## BaSrMgB$_2$S$_6$ (Cm, #8), +2% (100) biaxial strain, out-of-plane dimension fixed
BLYP+D3(BJ) results
calculated band gap: 1.72 eV

## Sr2Li2HfSe5 (C2/m)
PET-MAD-S 1.6 (machine-learned potential) results
remark: without LO-TO splitting
highest zone-center phonon: 409 cm⁻¹

## La$_2$Au$_3$Cu (Pmm2, #25)
HSE06 results
remark: doubtful: it includes the strain energy of another functional's geometry
formation energy: -0.70 eV per atom

## NiCo$_2$GeSi$_2$ (P4mm, #99)
PBEsol+DMFT results
largest lasting moment of a d shell in the paramagnet: 0.254 μB
largest instantaneous moment of a d shell: 1.339 μB
mass enhancement of the quasiparticles: 1.397

## TiWSi$_2$C$_4$ (P3m1, #156)
HISS results
calculated band gap: 0.00 eV

## K$_2$GaF$_5$ (P4/mmm, #123)
r²SCAN results
volume: 16.8 Å³ per atom

## Be$_2$Zn$_2$Te$_3$Se (Pm, #6)
PBEsol results
hole mass (harmonic mean over directions): 0.323 m_e
shear modulus (Hill average): 31.99 GPa
Young's modulus (Hill average): 81.03 GPa
highest zone-centre vibration of the computed cell: 490.6 cm⁻¹
energy of mixing from BeZnTe2 and BeZnSe2 in the Pmc21 structure: 27.74 meV/atom
Poisson's ratio (Hill average): 0.267

## PdNiSn (P4$_2$/mmc, #131)
r²SCAN results
volume: 17.1 Å³ per atom

## CsAuClF2 (C2/m)
PET-MAD-S 1.6 (machine-learned potential) results
bulk modulus: 12 GPa

## SrRu$_2$S$_4$O$_2$ (C2, #5)
MACE-MPA-0 (machine-learned potential) results
remark: doubtful: it relaxed to a cell whose proportions differ from the given one's by over 8%; without LO-TO splitting
highest zone-center phonon: 434 cm⁻¹

## ZnGaAlSeS$_2$Te (P1, #1)
r²SCAN results
formation energy: -0.85 eV per atom

## Ca$_4$OS$_3$ (Pmn2$_1$, #31), under +3.6% shear between [100] and [010]
PBE0 results
calculated smallest direct gap: 4.581 eV
energy relative to the unstrained cell: 0.429 meV/atom
shear stress: 0.152 GPa